Computed values

According to DFT (r2SCAN), a neutral Ti vacancy (14-fold site) in Ti3IrO in #140 (pure-element reservoirs, 30-atom supercell) has a defect formation enthalpy ΔH_f of 2.0 eV.
At the DFT (PBEsol) level, Li2BaCd2Si2 in #12 shows a cell parameter a of 7.774 Å, a unit cell dimension b of 4.476 Å, a unit-cell edge length c of 9.010 Å, a crystal density of 4.776 g/cc, a mean NN distance of 2.762 Å and a mean nearest-neighbour (NN) distance of silicon for a coordination number of 10 of 2.977 Å.
At the HLE16 level, Sn substituting for V in MgCo2V2O8 in C2/m (1 in 4) shows a total spin magnetic moment of the cell of 13 μB and a max. atomic spin moment m_s of 2.690 μB.
According to DFT-LDA, substitutional In on the Cd site in K2CdAsH in #11 (substitution level 1/8) (remark: doubtful: it includes the strain energy of another functional's geometry) has an energy of substitution of 0.7 eV.
At the r2SCAN+SOC level, Ru4CuAl5 in #83 shows an average DOS within approximately ±0.2 eV of the Fermi level of 0.275 states/eV per atom.
At the DFT (PBEsol) level, La3In4Ge in I4/mcm shows an average DOS within approximately ±0.4 eV of the Fermi level of 0.643 states/eV per atom.
At the PBEsol+SOC level, the (1 1 0) facet of brannerite UTi2O6 (6.8 Å thick film) shows a magnetization M of 0.2 μ_B/atom.
According to DFT (r2SCAN), the (10-10) facet of MgCN2 in #166 (6.6 Å thick film) has a surface energy of 1.6 J/m^2.
At the hybrid DFT (HSE06) level, the (110) surface of Ba2YOsO6 in Fm-3m (11.8 Å film) (remark: not the ground state; doubtful) shows a computed bandgap of 0.7 eV.
At the PET-OMat-S (machine-learned potential) level, ZrTi3Cu2Au6 in I4mm shows an isotropic shear modulus μ (Hill approximation) of 41.57 GPa, a Young's modulus (Voigt–Reuss–Hill average) of 113.7 GPa, a largest normal-mode wavenumber at the simulation cell's Brillouin-zone center of 238.2 cm^-1, a ΔE_mix vs. P4mm Zr2CuAu3 and P4mm Ti2CuAu3 of 10.99 meV per atom, a Poisson's ratio (Hill) of 0.367 and a polycrystalline longitudinal sound velocity of 3.948 km/s.
At the r2SCAN+SOC level, substitutional Pd on the Pt site in SrPtAl6 in #123 (substitution level 1/4) shows an average DOS within approximately ±0.4 eV of the Fermi level of 0.273 states/eV per atom.
At the DFT (r2SCAN) level, neutral antisite Sb on the Pt sublattice (site 1 of 3) in Ba2Pt4Ga3Sb in #21 (30-atom supercell) shows an average DOS within approximately ±0.4 eV of the Fermi level of 0.385 states/eV per atom.
At the sX-LDA level, the (11-20) surface of AlBN2 in R3m (4.3 Å film) shows a computed bandgap of 2.0 eV.
At the DFT (PBEsol) level, a neutral S vacancy (site 9 of 9) in a sheet of HfSn4S9Se (30-atom supercell) shows an ionisation energy of 5.5 eV.
At the DFT (r2SCAN) level, In5GaAs5Sb in #8 shows a cell parameter a of 16.04 Å, a unit cell dimension b of 4.312 Å and a unit-cell edge length c of 10.28 Å.
At the DFT (r2SCAN) level, the (1 0 0) facet of CaCu2Zn2 in #139 (6.2 Å thick film) shows a mean NN distance of 2.518 Å, a film thickness t from the outermost nuclear positions of 4.250 Å and a smallest interatomic separation of 2.294 Å.